α-cristobalite SiO$_2$(101) with OSiMe3 and OH coverages of 2.4 and 2.4 nm⁻², C atom (in C5H5F3O2; bonded to 3 H and C) of reacted trifluoroacetylacetone (enol) (turned into C6H8F3O2 (with CH3 from the slab, on Si)), coverage = 0.61/nm2
functional: HSE06 ΔSCF on r2SCAN+rVV10 geometries
remark: its lab check passed, but had no case like this; one of several forms of this termination; other products may be lower
C 1s core ionization energy (relative to the vacuum level of the surface with no adsorbate, calibrated using one experimental peak): 290.18 eV

clean (111) surface of iridium, band of the bend of CH bonded to two C and Pt (mixed with the bend of CH bonded to two C and Ir; the 3rd highest in wavenumber of 4 such; 2 modes per cell) at the reacting site after the step Pt(MeCp)Me3 → Pt(MeCp)Me2* + Me*, simulation cell of 1.0 nm²
functional: r2SCAN+rVV10
remark: other bonds also changed, which the equation doesn't show; the product may have lower forms
contribution of the assigned motion to the band: 36 %

F/Au(100) with 3.0 F atoms nm⁻² adsorbed on the originally clean surface, cell area 1.34 nm²
functional: r2SCAN+rVV10
N$_{broken}$ (back bonds, per cell): 0

Mo(110)/a-Al$_2$O$_3$/Mo(110) stack with 6.2 extra O atoms per nm², O atom (bonded to 1 Al at 1.77 Å and 3 Mo at 2.08 to 2.22 Å; 3.2 Å from the defect's centre; 1.3 Å outside the electrode's outer plane) at C on O's site (0.9 Å outside the electrode's outer plane) in a stack
functional: r2SCAN ΔSCF
remark: atoms' shifts narrowly missed their lab check; one small model of the interface; the stack has a lower, rebuilt form; includes a wider rearrangement of the stack; atoms move off their sites; the oxide's binding energies are probably too high
O 1s CEBE (zero at E$_F$, scale calibrated to one measured line): 531.18 eV